Calculations on an O dangling bond (backed by one Si) with Cl in place of the O near the interface of SiO2 on Si0.5Ge0.5(001) strained to Si (a-SiO2 side of interface 1, d = 5.5 Å) with hybrid DFT (HSE06) (remark: one site in one model; not checked against measurements) yield a ΔE_pass vs. Cl2 and O2 molecules, Fermi level at the Si0.5Ge0.5 midgap (exothermic < 0) of -0.16 eV.